Relaxed structures from a DFT study of Ti substituting for Al at the coincidence interface of RuAl(110) with O-terminated α-quartz SiO2(0001)

They can include metastable forms and reference structures, such as a clean host or a free molecule. Learned potentials proposed many of the starting structures, and made any amorphous part.

A slab (Al65O72Ru66Si30Ti, net moment 1.5 μB), relaxed in r2SCAN with the first 38 atoms held:
234
Lattice="0 8.4365 0 -14.9137 0 0 0 0 36.77" pbc="T T F"
Si -7.204 1.386 15.148
Si -12.244 1.448 15.185
Si -4.684 5.603 15.159
Si -9.737 5.685 15.162
Si -14.626 5.866 15.25
Si -2.287 1.564 15.309
O -5.94 1.934 15.997
O -3.353 5.96 16.013
O -13.342 0.714 16.137
O -10.944 1.733 16.104
O -10.786 4.905 16.141
O -5.75 5.009 16.231
O -13.321 6.007 16.181
O -8.534 6.11 16.173
O -8.107 0.61 16.287
O -1.005 1.626 16.315
O -3.445 1.168 16.419
O -0.766 5.387 16.441
Al -2.356 5.418 17.439
Al -5.171 1.172 17.478
Al -14.395 1.254 17.497
Ru -10.044 3.383 17.598
Ru -6.549 3.363 17.613
Al -11.093 0.989 17.743
Al -8.234 5.227 17.739
Al -11.251 5.661 17.727
Ru -9.485 7.542 17.656
Ru -12.856 7.611 17.681
Ru -3.693 7.573 17.708
Al -8.305 1.555 17.815
Ru -0.801 3.388 17.809
Al -14.129 5.356 17.78
Ru -6.838 7.683 17.772
Al -2.236 1.227 17.909
Ru -3.743 3.349 17.896
Al -5.337 5.646 17.859
Ru -0.823 7.485 17.901
Ru -12.723 3.238 17.984
O -13.851 2.838 6.516
O -3.94 2.79 6.52
O -1.364 6.989 6.505
O -8.907 2.719 6.586
O -11.407 6.955 6.597
O -6.419 6.984 6.592
O -14.807 1.983 7.496
O -4.861 2.014 7.595
O -12.311 6.102 7.625
O -2.321 6.218 7.551
O -9.785 1.904 7.669
O -7.321 6.194 7.673
Si -13.894 3.189 8.094
Si -8.885 3.176 8.137
Si -3.903 3.24 8.072
Si -6.386 7.44 8.143
Si -1.37 7.437 8.057
Si -11.424 7.354 8.165
O -2.024 0.366 8.549
O -9.603 4.502 8.648
O -4.53 4.609 8.582
O -12.162 0.229 8.693
O -7.047 0.357 8.651
O -14.597 4.506 8.655
O -2.671 2.877 9.045
O -12.681 2.799 9.082
O -7.62 2.885 9.101
O -10.179 7.028 9.141
O -5.139 7.108 9.112
O -0.158 7.074 9.058
Si -2.125 1.498 9.686
Si -14.579 5.693 9.74
Si -4.608 5.717 9.746
Si -12.166 1.428 9.768
Si -7.102 1.506 9.776
Si -9.632 5.644 9.783
O -10.678 1.659 10.346
O -13.098 5.897 10.349
O -0.686 1.807 10.356
O -8.163 5.869 10.413
O -3.164 5.987 10.425
O -5.651 1.749 10.45
O -3.145 0.978 10.831
O -8.156 1.051 10.916
O -5.642 5.191 10.875
O -13.168 1.052 10.992
O -10.643 5.183 10.966
O -0.664 5.326 10.96
Si -4.581 1.187 11.531
Si -9.639 1.252 11.516
Si -7.1 5.387 11.538
Si -14.644 1.339 11.579
Si -12.116 5.462 11.561
Si -2.138 5.508 11.582
O -5.073 8.215 12.143
O -0.334 0.001 12.245
O -7.546 3.987 12.212
O -2.606 4.081 12.176
O -10.071 8.3 12.213
O -12.646 4.135 12.306
O -9.653 2.457 12.591
O -12.093 6.668 12.632
O -4.419 2.253 12.74
O -14.619 2.487 12.719
O -7.03 6.535 12.671
O -2.111 6.603 12.781
Si -8.616 3.459 13.312
Si -3.534 3.455 13.337
Si -6.039 7.633 13.307
Si -11.106 7.739 13.321
Si -13.642 3.555 13.438
Si -1.216 7.783 13.425
O -6.902 0.408 13.913
O -11.974 0.524 13.895
O -4.506 4.581 13.928
O -9.375 4.741 13.912
O -14.522 4.74 14.098
O -2.16 0.431 14.164
O -7.92 2.687 14.529
O -5.181 6.995 14.503
O -10.321 7.054 14.541
O -12.827 2.853 14.633
O -2.597 2.951 14.567
O -0.221 7.22 14.565
Ru -12.732 1.353 19.647
Ru -6.72 1.246 19.701
Ru -3.725 5.441 19.713
Ru -9.725 5.492 19.737
Ru -0.831 5.542 19.743
Ru -0.733 1.232 19.795
Ru -9.74 1.258 19.776
Ru -3.824 1.292 19.782
Al -8.245 3.376 19.758
Ru -12.699 5.441 19.759
Ru -6.782 5.499 19.777
Al -11.221 7.583 19.753
Al -5.24 7.583 19.805
Al -14.319 3.422 19.93
Al -11.103 3.402 19.914
Al -5.329 3.401 19.85
Al -2.228 3.351 19.895
Al -14.137 7.593 19.855
Al -8.261 7.598 19.861
Al -2.347 7.637 19.879
Al -8.213 1.246 21.873
Al -14.182 1.265 21.912
Al -11.24 1.279 21.89
Al -5.291 1.276 21.913
Al -2.285 1.258 21.895
Ru -12.711 3.38 21.925
Ru -9.692 3.365 21.943
Ru -6.783 3.382 21.897
Ru -3.778 3.369 21.918
Al -14.216 5.49 21.892
Al -11.205 5.476 21.898
Al -8.257 5.506 21.901
Al -5.248 5.475 21.875
Al -2.292 5.491 21.915
Ru -12.691 7.592 21.896
Ru -9.751 7.602 21.913
Ru -6.741 7.588 21.925
Ru -3.79 7.595 21.922
Ru -0.779 7.593 21.912
Ru -0.797 3.373 21.972
Ru -12.717 1.244 24.023
Ru -9.722 1.276 24.016
Ru -6.761 1.263 24.027
Ru -3.773 1.264 24.012
Ru -0.788 1.262 24.01
Al -14.166 3.373 24.036
Al -11.237 3.374 24.025
Al -8.216 3.377 24.047
Al -5.293 3.372 24.004
Al -2.3 3.375 24.036
Ru -12.722 5.502 24.015
Ru -9.726 5.471 24.03
Ru -6.747 5.487 24.013
Ru -3.782 5.487 24.016
Ru -0.785 5.486 24.012
Al -14.217 7.592 24.023
Al -11.215 7.592 24.031
Al -8.265 7.59 24.034
Al -5.255 7.596 24.037
Al -2.27 7.591 24.024
Al -11.222 1.264 26.032
Al -11.234 5.485 26.032
Al -8.236 1.234 26.095
Al -14.233 1.286 26.098
Al -5.253 1.263 26.122
Al -2.273 1.253 26.105
Ru -3.823 3.375 26.094
Ru -0.761 3.376 26.107
Al -14.228 5.463 26.097
Al -8.226 5.515 26.091
Al -5.257 5.486 26.124
Al -2.274 5.496 26.105
Ru -6.746 7.594 26.147
Ru -3.741 7.592 26.139
Ru -12.631 3.373 26.247
Ru -9.686 3.377 26.244
Ru -6.819 3.373 26.213
Ru -12.779 7.594 26.242
Ru -0.737 7.592 26.195
Ru -9.808 7.591 26.276
Al -2.303 3.373 27.986
Ru -9.79 1.199 28.141
Ru -12.673 1.332 28.135
Ru -12.675 5.416 28.136
Ru -9.79 5.549 28.136
Al -14.322 3.373 28.228
Al -5.228 3.375 28.188
Al -5.212 7.593 28.168
Al -2.239 7.592 28.249
Ru -6.755 1.294 28.253
Ru -3.734 1.267 28.328
Ru -0.809 1.259 28.289
Ru -6.755 5.455 28.253
Ru -3.733 5.48 28.329
Ru -0.808 5.488 28.289
Ti -8.123 7.593 28.326
Ru -10.991 3.375 28.468
Ru -8.397 3.373 28.461
Ru -14.11 7.592 28.45
Ru -11.51 7.59 28.505
Al -5.275 1.239 30.136
Al -5.275 5.511 30.136
Al -14.113 1.15 30.154
Al -8.343 1.363 30.185
Al -2.225 1.98 30.225
Ru -12.789 3.373 30.217
Al -2.224 4.765 30.225
Al -8.345 5.383 30.183
Al -14.114 5.595 30.155
Ru -9.752 7.591 30.232
Al -11.233 1.319 30.27
Al -11.232 5.427 30.27

A slab (Al65O72Ru66Si30Ti, net moment 1.9 μB), relaxed in r2SCAN with the first 38 atoms held:
234
Lattice="0 8.4365 0 -14.9137 0 0 0 0 36.77" pbc="T T F"
Si -7.204 1.386 15.148
Si -12.244 1.448 15.185
Si -4.684 5.603 15.159
Si -9.737 5.685 15.162
Si -14.626 5.866 15.25
Si -2.287 1.564 15.309
O -5.94 1.934 15.997
O -3.353 5.96 16.013
O -13.342 0.714 16.137
O -10.944 1.733 16.104
O -10.786 4.905 16.141
O -5.75 5.009 16.231
O -13.321 6.007 16.181
O -8.534 6.11 16.173
O -8.107 0.61 16.287
O -1.005 1.626 16.315
O -3.445 1.168 16.419
O -0.766 5.387 16.441
Al -2.356 5.418 17.439
Al -5.171 1.172 17.478
Al -14.395 1.254 17.497
Ru -10.044 3.383 17.598
Ru -6.549 3.363 17.613
Al -11.093 0.989 17.743
Al -8.234 5.227 17.739
Al -11.251 5.661 17.727
Ru -9.485 7.542 17.656
Ru -12.856 7.611 17.681
Ru -3.693 7.573 17.708
Al -8.305 1.555 17.815
Ru -0.801 3.388 17.809
Al -14.129 5.356 17.78
Ru -6.838 7.683 17.772
Al -2.236 1.227 17.909
Ru -3.743 3.349 17.896
Al -5.337 5.646 17.859
Ru -0.823 7.485 17.901
Ru -12.723 3.238 17.984
O -13.852 2.837 6.516
O -3.94 2.79 6.52
O -1.363 6.989 6.504
O -8.907 2.72 6.586
O -11.407 6.956 6.597
O -6.42 6.984 6.592
O -14.807 1.982 7.497
O -4.862 2.014 7.595
O -12.311 6.102 7.624
O -2.321 6.217 7.551
O -9.785 1.904 7.669
O -7.322 6.194 7.673
Si -13.894 3.189 8.094
Si -8.885 3.176 8.137
Si -3.903 3.24 8.072
Si -6.386 7.439 8.143
Si -1.37 7.437 8.057
Si -11.424 7.354 8.165
O -2.024 0.366 8.549
O -9.603 4.502 8.648
O -4.53 4.609 8.582
O -12.162 0.229 8.694
O -7.047 0.357 8.651
O -14.597 4.505 8.655
O -2.671 2.876 9.045
O -12.681 2.799 9.082
O -7.62 2.885 9.101
O -10.179 7.028 9.141
O -5.139 7.108 9.112
O -0.158 7.074 9.058
Si -2.125 1.498 9.686
Si -14.579 5.692 9.74
Si -4.608 5.717 9.746
Si -12.166 1.428 9.769
Si -7.102 1.506 9.776
Si -9.632 5.644 9.783
O -10.678 1.659 10.346
O -13.098 5.897 10.349
O -0.686 1.807 10.356
O -8.163 5.87 10.413
O -3.164 5.987 10.425
O -5.651 1.75 10.45
O -3.145 0.978 10.831
O -8.156 1.051 10.916
O -5.642 5.191 10.875
O -13.168 1.053 10.992
O -10.643 5.183 10.966
O -0.664 5.326 10.96
Si -4.581 1.187 11.531
Si -9.639 1.252 11.516
Si -7.1 5.387 11.538
Si -14.644 1.339 11.579
Si -12.116 5.462 11.561
Si -2.138 5.508 11.582
O -5.074 8.215 12.142
O -0.334 0.001 12.245
O -7.546 3.987 12.212
O -2.606 4.081 12.176
O -10.071 8.3 12.213
O -12.646 4.135 12.306
O -9.653 2.457 12.59
O -12.093 6.668 12.632
O -4.419 2.253 12.74
O -14.619 2.487 12.719
O -7.03 6.534 12.672
O -2.111 6.603 12.781
Si -8.616 3.459 13.312
Si -3.534 3.455 13.337
Si -6.039 7.633 13.307
Si -11.106 7.739 13.32
Si -13.642 3.555 13.438
Si -1.216 7.783 13.425
O -6.902 0.408 13.913
O -11.974 0.524 13.895
O -4.505 4.581 13.928
O -9.375 4.741 13.912
O -14.522 4.74 14.098
O -2.161 0.431 14.164
O -7.92 2.687 14.529
O -5.181 6.995 14.503
O -10.321 7.053 14.541
O -12.827 2.853 14.633
O -2.596 2.951 14.567
O -0.221 7.22 14.566
Ru -12.733 1.353 19.647
Ru -6.718 1.248 19.7
Ru -3.726 5.444 19.714
Ru -9.724 5.492 19.736
Ru -0.83 5.545 19.742
Ru -0.733 1.231 19.795
Ru -9.74 1.259 19.775
Ru -3.823 1.291 19.783
Al -8.245 3.376 19.758
Al -5.325 3.401 19.85
Ru -12.7 5.441 19.759
Ru -6.782 5.498 19.776
Al -11.22 7.583 19.752
Al -5.238 7.584 19.805
Al -14.321 3.422 19.931
Al -11.103 3.402 19.912
Al -2.23 3.352 19.893
Al -14.137 7.593 19.855
Al -8.261 7.599 19.857
Al -2.348 7.637 19.884
Al -8.213 1.249 21.871
Al -14.187 1.267 21.915
Al -11.239 1.277 21.887
Al -5.289 1.276 21.913
Al -2.284 1.256 21.899
Ru -12.71 3.38 21.923
Ru -9.695 3.365 21.941
Ru -6.781 3.383 21.893
Ru -3.776 3.369 21.919
Al -14.219 5.489 21.895
Al -11.204 5.478 21.896
Al -8.257 5.504 21.899
Al -5.246 5.475 21.876
Al -2.292 5.494 21.917
Ru -12.691 7.592 21.893
Ru -9.747 7.602 21.909
Ru -6.742 7.588 21.922
Ru -3.792 7.595 21.927
Ru -0.779 7.593 21.915
Ru -0.801 3.374 21.973
Ru -12.718 1.243 24.022
Ru -9.723 1.279 24.01
Ru -6.76 1.264 24.021
Ru -3.773 1.258 24.02
Ru -0.79 1.255 24.022
Al -14.167 3.373 24.034
Al -11.239 3.374 24.02
Al -8.213 3.377 24.042
Al -5.294 3.372 24
Al -2.298 3.375 24.034
Ru -12.722 5.503 24.014
Ru -9.726 5.469 24.024
Ru -6.746 5.486 24.009
Ru -3.781 5.493 24.024
Ru -0.788 5.494 24.022
Al -14.212 7.592 24.018
Al -11.213 7.592 24.023
Al -8.26 7.59 24.035
Al -5.266 7.596 24.042
Al -2.271 7.591 24.031
Al -11.22 1.264 26.032
Al -11.231 5.486 26.031
Al -8.235 1.233 26.088
Al -14.225 1.289 26.093
Al -5.266 1.263 26.121
Al -2.277 1.264 26.115
Ru -3.828 3.376 26.091
Ru -0.762 3.376 26.106
Al -14.22 5.461 26.093
Al -8.225 5.517 26.084
Al -5.269 5.488 26.124
Al -2.278 5.486 26.116
Ru -12.625 3.373 26.242
Ru -9.686 3.377 26.235
Ru -6.818 3.375 26.202
Ru -12.772 7.594 26.244
Ru -9.824 7.591 26.241
Ru -6.745 7.595 26.155
Ru -3.723 7.593 26.175
Ru -0.748 7.592 26.244
Al -2.308 3.374 27.982
Ru -9.779 1.195 28.139
Ru -12.67 1.327 28.131
Ru -12.671 5.422 28.133
Ru -9.779 5.554 28.135
Al -14.285 3.374 28.213
Al -5.281 3.375 28.183
Al -8.156 7.593 28.232
Al -5.235 7.594 28.183
Ru -6.765 1.283 28.258
Ru -3.753 1.293 28.321
Ru -0.795 1.288 28.296
Ru -6.764 5.468 28.259
Ru -3.752 5.456 28.324
Ru -0.793 5.46 28.296
Ti -2.232 7.593 28.276
Ru -8.396 3.374 28.44
Ru -10.973 3.376 28.475
Ru -14.08 7.592 28.462
Ru -11.481 7.592 28.486
Al -5.287 1.251 30.141
Al -5.287 5.498 30.142
Al -14.1 1.148 30.16
Al -8.344 1.375 30.168
Al -2.248 1.979 30.228
Ru -12.772 3.373 30.208
Al -2.245 4.766 30.227
Al -8.346 5.374 30.166
Al -14.1 5.597 30.161
Ru -9.69 7.592 30.213
Al -11.225 1.277 30.268
Al -11.225 5.47 30.268

A slab (Al65O72Ru66Si30Ti, net moment 1.6 μB), relaxed in r2SCAN with the first 38 atoms held:
234
Lattice="0 8.4365 0 -14.9137 0 0 0 0 36.77" pbc="T T F"
Si -7.204 1.386 15.148
Si -12.244 1.448 15.185
Si -4.684 5.603 15.159
Si -9.737 5.685 15.162
Si -14.626 5.866 15.25
Si -2.287 1.564 15.309
O -5.94 1.934 15.997
O -3.353 5.96 16.013
O -13.342 0.714 16.137
O -10.944 1.733 16.104
O -10.786 4.905 16.141
O -5.75 5.009 16.231
O -13.321 6.007 16.181
O -8.534 6.11 16.173
O -8.107 0.61 16.287
O -1.005 1.626 16.315
O -3.445 1.168 16.419
O -0.766 5.387 16.441
Al -2.356 5.418 17.439
Al -5.171 1.172 17.478
Al -14.395 1.254 17.497
Ru -10.044 3.383 17.598
Ru -6.549 3.363 17.613
Al -11.093 0.989 17.743
Al -8.234 5.227 17.739
Al -11.251 5.661 17.727
Ru -9.485 7.542 17.656
Ru -12.856 7.611 17.681
Ru -3.693 7.573 17.708
Al -8.305 1.555 17.815
Ru -0.801 3.388 17.809
Al -14.129 5.356 17.78
Ru -6.838 7.683 17.772
Al -2.236 1.227 17.909
Ru -3.743 3.349 17.896
Al -5.337 5.646 17.859
Ru -0.823 7.485 17.901
Ru -12.723 3.238 17.984
O -13.852 2.838 6.517
O -3.94 2.79 6.521
O -1.363 6.989 6.505
O -8.907 2.719 6.587
O -11.407 6.956 6.597
O -6.419 6.984 6.592
O -14.807 1.983 7.498
O -4.861 2.014 7.596
O -12.311 6.102 7.624
O -2.321 6.218 7.552
O -9.785 1.904 7.669
O -7.322 6.195 7.673
Si -13.894 3.189 8.095
Si -8.885 3.176 8.138
Si -3.903 3.24 8.073
Si -6.386 7.44 8.143
Si -1.37 7.438 8.057
Si -11.425 7.354 8.166
O -2.023 0.367 8.549
O -9.603 4.503 8.648
O -4.53 4.61 8.582
O -12.163 0.229 8.694
O -7.046 0.358 8.651
O -14.596 4.506 8.655
O -2.671 2.877 9.046
O -12.68 2.8 9.083
O -7.621 2.885 9.102
O -10.18 7.028 9.142
O -5.139 7.108 9.113
O -0.158 7.075 9.058
Si -2.125 1.498 9.686
Si -14.579 5.693 9.74
Si -4.608 5.717 9.746
Si -12.166 1.429 9.769
Si -7.102 1.506 9.777
Si -9.632 5.644 9.784
O -10.678 1.659 10.346
O -13.098 5.898 10.349
O -0.686 1.807 10.357
O -8.163 5.87 10.414
O -3.164 5.987 10.425
O -5.652 1.75 10.451
O -3.145 0.977 10.83
O -8.156 1.05 10.916
O -5.643 5.191 10.875
O -13.168 1.053 10.992
O -10.643 5.183 10.966
O -0.664 5.326 10.961
Si -4.581 1.187 11.531
Si -9.639 1.251 11.516
Si -7.1 5.387 11.538
Si -14.644 1.339 11.579
Si -12.116 5.462 11.561
Si -2.138 5.508 11.582
O -5.073 8.215 12.143
O -0.334 0 12.245
O -7.546 3.987 12.212
O -2.605 4.081 12.177
O -10.071 8.299 12.213
O -12.647 4.135 12.306
O -9.653 2.457 12.59
O -12.093 6.668 12.632
O -4.418 2.252 12.74
O -14.619 2.487 12.719
O -7.03 6.535 12.672
O -2.112 6.603 12.781
Si -8.616 3.459 13.312
Si -3.533 3.455 13.337
Si -6.039 7.633 13.307
Si -11.106 7.739 13.321
Si -13.642 3.555 13.438
Si -1.216 7.783 13.425
O -6.902 0.408 13.913
O -11.974 0.524 13.894
O -4.505 4.581 13.928
O -9.375 4.741 13.912
O -14.522 4.74 14.098
O -2.16 0.431 14.164
O -7.92 2.687 14.529
O -5.181 6.995 14.503
O -10.321 7.054 14.542
O -12.827 2.853 14.633
O -2.596 2.951 14.567
O -0.221 7.22 14.566
Ru -12.732 1.352 19.648
Ru -6.72 1.246 19.701
Ru -3.726 5.44 19.713
Ru -9.725 5.49 19.737
Ru -0.831 5.541 19.743
Ru -0.732 1.23 19.794
Ru -9.741 1.257 19.776
Ru -3.823 1.289 19.783
Al -8.246 3.374 19.761
Al -5.327 3.398 19.849
Ru -12.699 5.438 19.759
Ru -6.782 5.496 19.776
Al -11.221 7.581 19.754
Al -5.241 7.582 19.804
Al -2.229 3.349 19.895
Al -14.319 3.42 19.931
Al -11.104 3.399 19.914
Al -14.136 7.59 19.856
Al -8.26 7.596 19.859
Al -2.347 7.635 19.882
Al -8.214 1.246 21.873
Al -14.182 1.264 21.914
Al -11.242 1.275 21.891
Al -5.292 1.273 21.91
Al -2.283 1.254 21.894
Ru -12.71 3.378 21.927
Ru -9.696 3.363 21.944
Ru -6.781 3.38 21.896
Ru -3.778 3.366 21.919
Al -14.216 5.487 21.891
Al -11.205 5.476 21.895
Al -8.257 5.501 21.899
Al -5.249 5.473 21.871
Al -2.291 5.489 21.913
Ru -12.692 7.59 21.896
Ru -9.748 7.601 21.912
Ru -6.741 7.585 21.926
Ru -3.794 7.593 21.924
Ru -0.779 7.591 21.913
Ru -0.798 3.37 21.973
Ru -12.718 1.243 24.028
Ru -9.724 1.279 24.013
Ru -6.759 1.261 24.023
Ru -3.773 1.261 24.01
Ru -0.787 1.26 24.011
Al -14.165 3.371 24.043
Al -11.244 3.371 24.03
Al -8.213 3.374 24.046
Al -5.294 3.368 24.003
Al -2.295 3.371 24.04
Ru -12.72 5.5 24.013
Ru -9.727 5.465 24.024
Ru -6.747 5.484 24.008
Ru -3.785 5.482 24.009
Ru -0.784 5.479 24.01
Al -14.216 7.588 24.025
Al -11.212 7.592 24.03
Al -8.265 7.589 24.038
Al -2.271 7.587 24.023
Al -5.26 7.593 24.05
Al -11.217 1.265 26.038
Al -11.23 5.48 26.03
Al -8.237 1.233 26.091
Al -14.234 1.274 26.099
Al -5.256 1.254 26.121
Al -2.275 1.25 26.104
Ru -3.823 3.37 26.095
Ru -0.756 3.372 26.126
Al -14.22 5.459 26.086
Al -8.225 5.512 26.087
Al -5.262 5.488 26.12
Al -2.281 5.488 26.086
Ru -3.735 7.587 26.138
Ru -9.687 3.377 26.241
Ru -6.814 3.371 26.203
Ru -12.767 7.587 26.248
Ru -9.821 7.588 26.249
Ru -6.755 7.592 26.152
Ru -0.735 7.579 26.196
Ru -12.638 3.37 26.271
Al -2.31 3.374 27.995
Ru -9.78 1.192 28.147
Ru -12.672 1.338 28.136
Ru -9.786 5.56 28.145
Al -5.251 3.372 28.18
Ru -12.715 5.414 28.176
Al -8.146 7.591 28.242
Al -5.223 7.59 28.156
Ru -0.82 1.248 28.286
Ru -6.757 1.287 28.252
Ru -3.736 1.262 28.327
Al -14.344 3.36 28.286
Ru -6.752 5.46 28.252
Ru -3.73 5.475 28.315
Ru -0.794 5.499 28.308
Al -2.25 7.584 28.253
Ru -8.394 3.373 28.441
Ru -10.972 3.373 28.485
Ru -14.098 7.616 28.463
Ru -11.511 7.59 28.517
Al -14.117 1.189 30.149
Al -5.279 1.244 30.135
Al -5.262 5.488 30.131
Ti -14.098 5.627 30.1
Al -8.328 1.336 30.16
Al -2.233 1.958 30.219
Ru -12.719 3.35 30.221
Al -2.237 4.798 30.234
Al -8.318 5.385 30.159
Ru -9.692 7.574 30.217
Al -11.217 1.249 30.287
Al -11.186 5.443 30.297

A slab (Al65O72Ru66Si30Ti, net moment 1.3 μB), relaxed in r2SCAN with the first 38 atoms held:
234
Lattice="0 8.4365 0 -14.9137 0 0 0 0 36.77" pbc="T T F"
Si -7.204 1.386 15.148
Si -12.244 1.448 15.185
Si -4.684 5.603 15.159
Si -9.737 5.685 15.162
Si -14.626 5.866 15.25
Si -2.287 1.564 15.309
O -5.94 1.934 15.997
O -3.353 5.96 16.013
O -13.342 0.714 16.137
O -10.944 1.733 16.104
O -10.786 4.905 16.141
O -5.75 5.009 16.231
O -13.321 6.007 16.181
O -8.534 6.11 16.173
O -8.107 0.61 16.287
O -1.005 1.626 16.315
O -3.445 1.168 16.419
O -0.766 5.387 16.441
Al -2.356 5.418 17.439
Al -5.171 1.172 17.478
Al -14.395 1.254 17.497
Ru -10.044 3.383 17.598
Ru -6.549 3.363 17.613
Al -11.093 0.989 17.743
Al -8.234 5.227 17.739
Al -11.251 5.661 17.727
Ru -9.485 7.542 17.656
Ru -12.856 7.611 17.681
Ru -3.693 7.573 17.708
Al -8.305 1.555 17.815
Ru -0.801 3.388 17.809
Al -14.129 5.356 17.78
Ru -6.838 7.683 17.772
Al -2.236 1.227 17.909
Ru -3.743 3.349 17.896
Al -5.337 5.646 17.859
Ru -0.823 7.485 17.901
Ru -12.723 3.238 17.984
O -13.851 2.838 6.516
O -3.94 2.79 6.52
O -1.363 6.989 6.504
O -8.907 2.719 6.586
O -11.407 6.955 6.597
O -6.419 6.984 6.592
O -14.807 1.983 7.497
O -4.861 2.014 7.595
O -12.311 6.102 7.625
O -2.321 6.218 7.551
O -9.785 1.904 7.669
O -7.322 6.194 7.673
Si -13.894 3.189 8.094
Si -8.885 3.176 8.137
Si -3.903 3.24 8.072
Si -6.386 7.44 8.143
Si -1.37 7.437 8.057
Si -11.425 7.354 8.165
O -2.024 0.366 8.549
O -9.603 4.503 8.648
O -4.53 4.609 8.582
O -12.162 0.229 8.693
O -7.047 0.357 8.651
O -14.597 4.505 8.655
O -2.671 2.877 9.045
O -12.681 2.799 9.082
O -7.62 2.885 9.101
O -10.179 7.028 9.141
O -5.139 7.108 9.112
O -0.158 7.074 9.058
Si -2.125 1.498 9.686
Si -14.579 5.693 9.74
Si -4.608 5.717 9.746
Si -12.166 1.428 9.768
Si -7.102 1.506 9.776
Si -9.632 5.644 9.783
O -10.678 1.659 10.346
O -13.098 5.897 10.349
O -0.686 1.807 10.356
O -8.163 5.87 10.413
O -3.164 5.987 10.425
O -5.652 1.75 10.45
O -3.145 0.978 10.831
O -8.156 1.051 10.916
O -5.642 5.191 10.875
O -13.168 1.053 10.992
O -10.643 5.183 10.966
O -0.664 5.326 10.96
Si -4.581 1.187 11.531
Si -9.639 1.252 11.516
Si -7.1 5.387 11.538
Si -14.644 1.339 11.579
Si -12.116 5.462 11.561
Si -2.138 5.508 11.582
O -5.073 8.215 12.143
O -0.334 0.001 12.245
O -7.546 3.987 12.212
O -2.606 4.081 12.176
O -10.071 8.3 12.213
O -12.646 4.135 12.306
O -9.653 2.457 12.59
O -12.093 6.668 12.631
O -4.419 2.253 12.74
O -14.619 2.487 12.719
O -7.03 6.535 12.671
O -2.111 6.603 12.781
Si -8.616 3.459 13.312
Si -3.534 3.455 13.337
Si -6.039 7.633 13.307
Si -11.106 7.739 13.321
Si -13.642 3.555 13.438
Si -1.216 7.783 13.425
O -6.902 0.408 13.913
O -11.974 0.524 13.895
O -4.506 4.581 13.928
O -9.375 4.741 13.912
O -14.522 4.74 14.098
O -2.16 0.431 14.164
O -7.92 2.687 14.529
O -5.181 6.995 14.503
O -10.321 7.053 14.541
O -12.827 2.853 14.633
O -2.597 2.951 14.567
O -0.221 7.22 14.565
Ru -12.733 1.354 19.647
Ru -6.719 1.247 19.7
Ru -3.725 5.441 19.713
Ru -9.725 5.492 19.737
Ru -0.83 5.542 19.743
Ru -0.734 1.233 19.796
Ru -9.741 1.259 19.775
Ru -3.823 1.293 19.783
Al -8.247 3.376 19.758
Al -5.327 3.402 19.848
Ru -12.699 5.441 19.759
Ru -6.782 5.498 19.776
Al -11.222 7.583 19.752
Al -5.238 7.584 19.805
Al -14.319 3.423 19.93
Al -11.104 3.402 19.913
Al -2.228 3.352 19.897
Al -14.138 7.594 19.857
Al -8.26 7.599 19.857
Al -2.347 7.637 19.881
Al -8.214 1.247 21.872
Al -14.183 1.264 21.915
Al -11.24 1.278 21.889
Al -5.29 1.274 21.913
Al -2.284 1.259 21.899
Ru -12.711 3.38 21.926
Ru -9.695 3.365 21.942
Ru -6.783 3.382 21.893
Ru -3.78 3.369 21.917
Al -14.216 5.492 21.894
Al -11.205 5.477 21.897
Al -8.258 5.504 21.9
Al -5.247 5.477 21.875
Al -2.291 5.489 21.917
Ru -12.691 7.592 21.895
Ru -9.748 7.602 21.906
Ru -6.742 7.588 21.922
Ru -3.79 7.595 21.925
Ru -0.782 7.593 21.914
Ru -0.793 3.373 21.974
Ru -12.716 1.246 24.027
Ru -9.725 1.28 24.012
Ru -6.76 1.265 24.022
Ru -3.773 1.271 24.02
Ru -0.786 1.27 24.019
Al -14.161 3.373 24.04
Al -11.24 3.374 24.027
Al -8.214 3.378 24.047
Al -5.298 3.372 23.991
Al -2.297 3.375 24.031
Ru -12.721 5.501 24.02
Ru -9.729 5.468 24.026
Ru -6.746 5.485 24.01
Ru -3.781 5.48 24.023
Ru -0.784 5.479 24.02
Al -14.218 7.593 24.018
Al -11.212 7.592 24.019
Al -8.264 7.591 24.027
Al -5.259 7.596 24.045
Al -2.269 7.591 24.024
Al -11.221 1.27 26.042
Al -11.232 5.479 26.043
Al -8.237 1.238 26.088
Al -2.275 1.227 26.101
Al -14.219 1.285 26.096
Al -5.269 1.252 26.122
Ru -3.819 3.376 26.114
Ru -0.774 3.376 26.142
Al -14.215 5.464 26.096
Al -8.227 5.511 26.084
Al -5.273 5.498 26.124
Al -2.276 5.523 26.102
Ru -6.764 7.594 26.143
Ru -3.744 7.593 26.141
Ru -9.685 3.377 26.234
Ru -6.801 3.374 26.206
Ru -12.763 7.594 26.24
Ru -9.828 7.59 26.235
Ru -0.718 7.592 26.201
Ru -12.638 3.373 26.264
Ti -2.339 3.373 28.005
Ru -9.778 1.195 28.142
Ru -12.682 1.338 28.15
Ru -9.777 5.553 28.138
Al -5.269 3.375 28.212
Ru -12.683 5.41 28.153
Al -8.156 7.593 28.224
Al -5.268 7.594 28.154
Al -2.251 7.593 28.245
Ru -3.757 1.235 28.323
Ru -0.788 1.22 28.266
Ru -6.767 1.288 28.26
Al -14.331 3.374 28.285
Ru -6.768 5.463 28.261
Ru -3.757 5.514 28.323
Ru -0.788 5.528 28.267
Ru -8.385 3.374 28.44
Ru -10.959 3.375 28.49
Ru -14.047 7.592 28.452
Ru -11.472 7.591 28.464
Al -5.294 1.225 30.15
Al -5.295 5.522 30.15
Al -14.133 1.252 30.167
Al -8.347 1.381 30.17
Al -2.2 1.89 30.197
Ru -12.707 3.373 30.233
Al -2.202 4.857 30.196
Al -8.349 5.366 30.169
Al -14.135 5.491 30.169
Ru -9.67 7.591 30.214
Al -11.228 1.228 30.273
Al -11.226 5.517 30.273
